{"compound": "K2NiF4-type K2ZnF4", "system": "(100)-oriented surface, 10.2 Å film", "method": "HISS", "calculated smallest direct gap [eV]": 7.476}
{"compound": "rhombohedral RbAgF2", "space_group": "R-3m", "system": "(10-10)-oriented surface, 7.1 Å film", "method": "HSE03", "calculated smallest direct gap [eV]": 3.359}
{"compound": "monoclinic W3Se3S2Te", "space_group": "Cm", "method": "HSE06+D3", "W3S5Te–W3Se5Te mixing energy (Cm endmembers as reference) [meV/atom]": 5.828}
{"compound": "orthorhombic ZnVO3", "space_group": "Cmcm", "system": "(010)-oriented surface, 10.2 Å film", "method": "HSE", "electron affinity (EA) [eV]": 3.8}